Computed values

SOGGA gives a neutral Ni-on-Ru antisite defect (Ni_Ru) (next to 1 Ni, 5 Ru and 7 Ta) in Ta5Ru6Ni in Immm, orthorhombic (24-atom cell) a near-Fermi-level density of states (DOS, window half-width ≈ 0.4 eV) of 0.670 states/eV per atom.